Ag7Pt2 (No. 189)
functional: LDA
N(E) within ~0.4 eV of E_F: 0.395 states/eV per atom

Pt2Co4MoTa (No. 38), iridium on the cobalt site (site 2 of 2), 1 in 16
functional: r2SCAN
N(E) within ~0.4 eV of E_F: 0.550 states/eV per atom
spin polarization around the Fermi energy: 9.88 %
net spin magnetic moment per cell: 15.15 μ_B
maximum site-projected spin moment: 1.410 μ_B